First-principles data

formula & space group & system & method & remark & result \\
\hline
quartz (SiO2) & P3221 & (Al_Si–Mg_Si) defect complex, in its lowest form at each charge & HSE06 hybrid DFT & the pair may not be bound; depends on the cell's size; its two charges lie on unlike sites or axes; not checked against measurements & ∂(ε(-1/-2) − E_VBM)/∂P -64 meV/GPa; d[E_C − ε(-1/-2)]/dP 169 meV/GPa \\
rhombohedral perovskite LaAlO3 & - & (Si_Al–V_O) defect complex, in its lowest form at each charge & HSE06 hybrid DFT & rough, as the host's stress is far from linear; the pair may not be bound; not checked against measurements & ∂(ε(+2/+1) − E_VBM)/∂P -11 meV/GPa; d[E_C − ε(+2/+1)]/dP 2 meV/GPa \\